Calculated properties

1. hexagonal RbZnP (P63/mmc), on the lattice of KZnP: r2SCAN mean distance to the closest neighbouring atom 2.714 Å, mean distance d_avg of the 12 nearest atoms from the Rb site 3.455 Å
2. Ga3Al2N3P2 (R3m), on the lattice of Ga3Al2N3As2: r2SCAN mean distance to the closest neighbouring atom 2.034 Å, mean distance d_avg of the 4 nearest atoms from the P site 2.300 Å
3. orthorhombic NbTiAl (Imma), on the lattice of NbVAl: r2SCAN mean distance to the closest neighbouring atom 2.652 Å, mean distance d_avg of the 6 nearest atoms from the Ti site 2.527 Å
4. tetragonal HfRh2Pt (P4/mmm), on the lattice of HfRh2Ni: r2SCAN mean distance to the closest neighbouring atom 2.705 Å, mean distance d_avg of the 12 nearest atoms from the Pt site 2.724 Å
5. γ-gallium selenide (R3m), +1.6% uniaxial strain along [11-20], other dimensions held: HSE06+D3 mean distance to the closest neighbouring atom 2.455 Å, shortest Se–neighbor distance in the first coordination shell 2.460 Å, distance from Se to its farthest first-shell neighbor 2.471 Å
6. hexagonal Zr6HfAl (P-6m2), on the lattice of Ti6HfAl: r2SCAN mean distance to the closest neighbouring atom 2.870 Å, mean distance d_avg of the 12 nearest atoms from the Zr site 2.930 Å
7. ilmenite lithium niobate, +1% biaxial strain in the (0001) plane, other dimensions held: r2SCAN mean distance to the closest neighbouring atom 1.946 Å, shortest Li–neighbor distance in the first coordination shell 2.173 Å, distance from Li to its farthest first-shell neighbor 2.266 Å
8. orthorhombic Au2SnGeTe4 (Fmm2), on the lattice of Ag2SnGeTe4: r2SCAN mean distance to the closest neighbouring atom 2.714 Å, mean distance d_avg of the 4 nearest atoms from the Au site 2.797 Å
9. SrMg6Y (P4/mmm), on the lattice of CaMg6Y: r2SCAN mean distance to the closest neighbouring atom 3.252 Å, mean distance d_avg of the 12 nearest atoms from the Sr site 3.386 Å
10. tetragonal Cd3Hg2Se5 (I-4m2), +2% uniaxial strain along [100], other dimensions held: r2SCAN mean distance to the closest neighbouring atom 2.678 Å, shortest Hg–neighbor distance in the first coordination shell 2.690 Å, distance from Hg to its farthest first-shell neighbor 2.698 Å
11. hexagonal AgCu (P63/mmc), on the lattice of SnCu: r2SCAN mean distance to the closest neighbouring atom 2.602 Å, mean distance d_avg of the 6 nearest atoms from the Ag site 2.698 Å
12. tetragonal yttrium nickel borocarbide (YNi2B2C) (I4/mmm), +2.4% biaxial strain in the (100) plane, other dimensions held: r2SCAN mean distance to the closest neighbouring atom 1.876 Å, shortest Y–neighbor distance in the first coordination shell 2.518 Å, distance from Y to its farthest first-shell neighbor 2.518 Å
13. InGeSbS (P3m1), on the lattice of InGeAsS: r2SCAN+D3(BJ) mean distance to the closest neighbouring atom 2.536 Å, mean distance d_avg of the 3 nearest atoms from the Sb site 2.571 Å
14. orthorhombic Ga4NP2As (Pmm2), on the lattice of Al4NP2As: r2SCAN mean distance to the closest neighbouring atom 2.236 Å, average distance from the Ga site to its first coordination shell 2.249 Å
15. tetragonal BaAg2Br8 (I422), +2% uniaxial strain along [110], other dimensions held: PBEsol mean distance to the closest neighbouring atom 2.582 Å, shortest Ag–neighbor distance in the first coordination shell 2.512 Å, distance from Ag to its farthest first-shell neighbor 2.522 Å
16. monoclinic Ag2Ga2SeSTe2 (C2), +1% biaxial strain in the (001) plane, other dimensions held: HSE06 mean distance to the closest neighbouring atom 2.497 Å, shortest Se–neighbor distance in the first coordination shell 2.451 Å, distance from Se to its farthest first-shell neighbor 2.789 Å
17. rhombohedral Ga3AlN3As (R3m), on the lattice of Ga3AlN3P: r2SCAN mean distance to the closest neighbouring atom 1.993 Å, mean distance d_avg of the 4 nearest atoms from the As site 2.245 Å
18. hexagonal Nb6As5P (P-62m), on the lattice of Mo6As5P: r2SCAN mean distance to the closest neighbouring atom 2.516 Å, mean distance d_avg of the 6 nearest atoms from the Nb site 2.534 Å
19. InNi2Si2 (I4/mmm), on the lattice of MgNi2Si2: r2SCAN mean distance to the closest neighbouring atom 2.400 Å, mean distance d_avg of the 16 nearest atoms from the In site 2.990 Å
20. tetragonal Ti2NiGa (P4/mmm), on the lattice of Sc2NiGa: r2SCAN mean distance to the closest neighbouring atom 2.772 Å, mean distance d_avg of the 14 nearest atoms from the Ti site 3.001 Å
21. monoclinic Ba2V3O9 (P21), +2.25% uniaxial strain along [001], other dimensions held: r2SCAN mean distance to the closest neighbouring atom 1.839 Å, shortest V–neighbor distance in the first coordination shell 1.647 Å, distance from V to its farthest first-shell neighbor 1.827 Å
22. Ba2HgGe (Fm-3m), on the lattice of Sr2HgGe: r2SCAN mean distance to the closest neighbouring atom 3.382 Å, mean distance d_avg of the 8 nearest atoms from the Ba site 3.382 Å
23. ScZnAg2 (P4mm), on the lattice of ScAuAg2: r2SCAN mean distance to the closest neighbouring atom 2.846 Å, mean distance d_avg of the 14 nearest atoms from the Zn site 3.062 Å
24. rhombohedral Pd2CuSn4 (R-3m), +3.6% shear strain between [0001] and [1-100]: r2SCAN mean distance to the closest neighbouring atom 2.661 Å, shortest Pd–neighbor distance in the first coordination shell 2.595 Å, distance from Pd to its farthest first-shell neighbor 2.860 Å